DFT results

Compound; Symmetry; Method; Remark; Highest-frequency Γ mode without LO–TO splitting [cm⁻¹]
KLaSSe; R3m, No. 160; PBEsol; without LO-TO splitting; 216